{"formula": "ordered Zr0.5Ti0.5SiN2O", "sg": "P1, triclinic", "xc": "PBE", "remark": "doubtful: the cell and its end members may not have kept one structure", "energy of mixing from TiSiN2O and ZrSiN2O in the Cc structure [meV/atom]": 13.12}